Calculations on Cu14AuAs (Amm2, No. 38) with r²SCAN yield a nearest neighbours (Cu–Cu) of 2.49 Å, a nearest neighbours (Cu–As) of 2.57 Å and a nearest neighbours (Cu–Au) of 2.57 Å.
With r²SCAN, we obtain for Mg14ZnAl (Amm2, No. 38) a nearest neighbours (Mg–Al) of 3.00 Å, a nearest neighbours (Mg–Zn) of 3.00 Å and a nearest neighbours (Mg–Mg) of 3.04 Å.
Calculations on PrNd4N5 (I4, No. 79) with r²SCAN yield a nearest neighbours (Nd–N) of 2.50 Å and a nearest neighbours (Pr–N) of 2.52 Å.
With r²SCAN, we obtain for MnFe (P-3m1, No. 164) a nearest neighbours (Fe–Fe) of 2.63 Å and a nearest neighbours (Mn–Fe) of 2.63 Å.
Calculations on Pu2ZnSi3 (Fmmm, No. 69) with r²SCAN yield a nearest neighbours (Si–Si) of 2.33 Å, a nearest neighbours (Zn–Si) of 2.34 Å and a nearest neighbours (Pu–Si) of 3.08 Å.
Calculations on YHfAu6 (Pmm2, No. 25) with r²SCAN yield a nearest neighbours (Au–Au) of 2.84 Å, a nearest neighbours (Hf–Au) of 2.88 Å and a nearest neighbours (Y–Au) of 2.96 Å.
Calculations on ScTi4Pt5 (P4/mmm, No. 123) with r²SCAN yield a nearest neighbours (Ti–Pt) of 2.76 Å and a nearest neighbours (Sc–Sc) of 2.85 Å.
Calculations on C16H24Cl4CuN2 (C2, No. 5) with r2SCAN+rVV10 yield a nearest neighbours (N–H) of 1.03 Å, a nearest neighbours (H–C) of 1.08 Å, a nearest neighbours (C–C) of 1.39 Å, a nearest neighbours (H–Cl) of 2.17 Å and a nearest neighbours (Cu–Cl) of 2.25 Å.
Calculations on Ba2Cu2NpS5 (C2/m, No. 12) with r²SCAN yield a nearest neighbours (Cu–S) of 2.30 Å, a nearest neighbours (Np–S) of 2.67 Å and a nearest neighbours (Ba–S) of 3.08 Å.
With r²SCAN, we obtain for Cr2CoRh (I4/mmm) a nearest neighbours (Co–Rh) of 2.59 Å and a nearest neighbours (Cr–Cr) of 2.59 Å.
Calculations on C4H14N2O16Se6Zn2 (P-1, No. 2) with r2SCAN+rVV10 yield a nearest neighbours (H–O) of 1.01 Å, a nearest neighbours (N–H) of 1.04 Å, a nearest neighbours (H–C) of 1.09 Å, a nearest neighbours (Se–O) of 1.67 Å and a nearest neighbours (Zn–O) of 2.06 Å.
Calculations on Zr3Mn6P5 (Pmmn, No. 59) with r²SCAN yield a nearest neighbours (Mn–P) of 2.25 Å and a nearest neighbours (Zr–P) of 2.71 Å.
With r²SCAN, we obtain for Sc3Zn2Ga3 (Cmcm, No. 63) a nearest neighbours (Zn–Ga) of 2.45 Å and a nearest neighbours (Sc–Ga) of 2.85 Å.
With r²SCAN, we obtain for YAu4Bi (P6/mmm, No. 191) a nearest neighbours (Au–Au) of 2.78 Å, a nearest neighbours (Y–Au) of 3.16 Å and a nearest neighbours (Y–Bi) of 3.21 Å.
With r²SCAN, we obtain for TiFe4Rh (F-43m, No. 216) a nearest neighbours (Fe–Fe) of 2.39 Å, a nearest neighbours (Fe–Rh) of 2.81 Å and a nearest neighbours (Ti–Fe) of 2.81 Å.
With r²SCAN, we obtain for Ti6Ir5Cu (Cmmm, No. 65) a nearest neighbours (Ti–Ir) of 2.64 Å and a nearest neighbours (Ti–Cu) of 2.67 Å.
Calculations on PaRuAsH (P4/nmm, No. 129) with r²SCAN yield a nearest neighbours (Pa–H) of 2.38 Å and a nearest neighbours (Ru–As) of 2.52 Å.
With r²SCAN, we obtain for La3Pd4Al4 (Immm, No. 71) a nearest neighbours (Pd–Al) of 2.62 Å and a nearest neighbours (La–Pd) of 3.00 Å.
With r²SCAN, we obtain for Dy5Tc2O12 (C2/m, No. 12) a nearest neighbours (Tc–O) of 1.94 Å and a nearest neighbours (Dy–O) of 2.21 Å.
Calculations on RbBa2TeO6 (P21/c) with r²SCAN yield a nearest neighbours (Te–O) of 1.92 Å, a nearest neighbours (Ba–O) of 2.67 Å and a nearest neighbours (Rb–O) of 2.72 Å.
Calculations on TiPdAu4 (C2/m, No. 12) with r²SCAN yield a nearest neighbours (Au–Au) of 2.78 Å and a nearest neighbours (Ti–Pd) of 2.81 Å.
Calculations on CaNiGa (Pnma, No. 62) with r²SCAN yield a nearest neighbours (Ni–Ga) of 2.43 Å and a nearest neighbours (Ca–Ni) of 2.91 Å.
With r2SCAN+rVV10, we obtain for C9H20Cl4N4O2Si (P21, No. 4) a nearest neighbours (H–C) of 1.08 Å, a nearest neighbours (N–C) of 1.28 Å, a nearest neighbours (C–O) of 1.31 Å, a nearest neighbours (N–N) of 1.46 Å, a nearest neighbours (Si–O) of 1.73 Å and a nearest neighbours (C–Cl) of 1.77 Å.
Calculations on CaPd6Pt6 (Immm, No. 71) with r²SCAN yield a nearest neighbours (Pt–Pt) of 2.64 Å, a nearest neighbours (Pd–Pt) of 2.65 Å, a nearest neighbours (Pd–Pd) of 2.73 Å and a nearest neighbours (Ca–Pd) of 3.12 Å.
With r2SCAN+rVV10, we obtain for WS2 (P-6m2, No. 187) a nearest neighbours (W–S) of 2.41 Å.
With r2SCAN+rVV10, we obtain for La8As3NSe4 (R-3m) a nearest neighbours (La–N) of 2.79 Å, a nearest neighbours (La–As) of 2.99 Å and a nearest neighbours (La–Se) of 3.04 Å.
With r²SCAN, we obtain for YCoRu2Ga4 (R-3m, No. 166) a nearest neighbours (Co–Ga) of 2.43 Å, a nearest neighbours (Ru–Ga) of 2.50 Å and a nearest neighbours (Y–Ga) of 2.98 Å.
Calculations on Ca2Ni3PdAs4 (P-4m2, No. 115) with r²SCAN yield a nearest neighbours (Ni–As) of 2.32 Å, a nearest neighbours (Pd–As) of 2.50 Å and a nearest neighbours (Ca–As) of 3.15 Å.
Calculations on MgCrZn4 (F-43m) with r²SCAN yield a nearest neighbours (Zn–Zn) of 2.52 Å, a nearest neighbours (Cr–Zn) of 2.96 Å and a nearest neighbours (Mg–Zn) of 2.96 Å.
With r2SCAN+rVV10, we obtain for C5H12N2S (C2/c, No. 15) a nearest neighbours (C–H) of 1.09 Å, a nearest neighbours (C–N) of 1.36 Å and a nearest neighbours (C–S) of 1.69 Å.
With r²SCAN, we obtain for Hf2PbC (P63/mmc, No. 194) a nearest neighbours (Hf–C) of 2.28 Å and a nearest neighbours (Hf–Pb) of 3.14 Å.
Calculations on Mg2CdO2(SO4) (P-1, No. 2) with r²SCAN yield a nearest neighbours (S–O) of 1.47 Å, a nearest neighbours (Mg–O) of 1.97 Å and a nearest neighbours (Cd–O) of 2.12 Å.